- TaNbSe2Te2 [P3m1]: rev-vdW-DF2 volume 25.3 Å³/atom
- sellaite (magnesium fluoride), -2.4% biaxial strain in the (001) plane: HSE06 computed smallest direct gap 9.515 eV; vs experiment: unstrained MgF2 (P42/mnm): band gap = 12.2 eV